According to PBEsol, AlVO4 (P2/c) has a static dielectric constant of 33.3.
At the PBEsol level, MgIn2SnO6 (R3) shows a static dielectric constant of 12.0.
According to r2SCAN, MgCN2 (R-3m) has a static dielectric constant of 8.1.
At the r2SCAN level, Cs2Bi2O5 (P1) (remark: doubtful: this method may have relaxed the cell to another structure than the given one) shows a static dielectric constant of 10.5.
At the r2SCAN+D3(BJ)-ATM level, KNbO3 (Amm2) (-1.6% (010) biaxial strain) shows a static dielectric constant of 45.8. Experimentally, unstrained KNbO3 (perovskite, Amm2) has a static permittivity of 700 (298 K).
According to PBEsol, CsLiMgTe2 (I-4m2) has a static dielectric constant of 9.4.
According to r2SCAN, K2NiF4-type Rb2ZnF4 (I4/mmm) has a static dielectric constant of 6.6.
According to PBEsol, Sr5Se3STe (Cm) has a static dielectric constant of 12.4.